Compound	Symmetry	Method	Energy above the ground-state hull [meV atom⁻¹]	Cohesion energy [eV atom⁻¹]	Mass density [g/cc]	Heat of formation with spin-orbit effects included [eV atom⁻¹]
Rb3SrHg2Cl9 (rubidium strontium mercury chloride)	P-3m1	r2SCAN+rVV10	67	3.00	3.80	-1.810